Formula & Space group & Method & Result \\
\hline
cubic Mo$_2$MgO$_4$ & Fd-3m & GW (G0W0@r2SCAN) & computed lowest direct bandgap 2.29 eV; computed E$_g$ (with SOC) 2.29 eV; Z factor at the valence band edge 0.72; CBM quasiparticle weight Z 0.72 \\
tetragonal Zn$_2$AgY$_5$ & I4/mcm & r²SCAN & 4d-projected local density of states at the Fermi level per eV per yttrium atom 1.20; 4d-projected local density of states at the Fermi level per eV per silver atom 0.048; 3d-projected local density of states at the Fermi level per eV per zinc atom 0.012 \\
orthorhombic GaPdMg$_3$ & Pmmn & r²SCAN & per-atom electron population of the occupied Pd(4d) states 9.6; band center ε_4d − E$_F$ of occupied Pd states -3.47 eV; per-atom electron population of the occupied Ga(4s) states 1.6; band center ε_4s − E$_F$ of occupied Ga states -6.58 eV; per-atom electron population of the occupied Ga(4p) states 3.5; band center ε_4p − E$_F$ of occupied Ga states -2.45 eV \\
monoclinic TiInAgTe$_3$ & P2$_1$/m & r2SCAN+rVV10 & computed E$_g$ (with SOC) 0.00 eV \\